First-principles data

formula  method  lg(k_fwd/s⁻¹) at 200 °C  lg(k_fwd/s⁻¹) at 300 °C  lg(k_fwd/s⁻¹) at 400 °C  base-10 logarithm of the per-site reverse rate constant in s⁻¹ at 300 °C and unit coverages  log₁₀ of the surface reaction probability per collision from the gas phase at 300 °C
Al(N(CH₃)₂)2F* decomposition to Al(N(CH₃)₂)2* + F* on the Al termination of Al₃Ta(110)  harmonic transition-state theory on RPBE//rev-vdW-DF2  6.0  7.3  8.2  11.9  0.0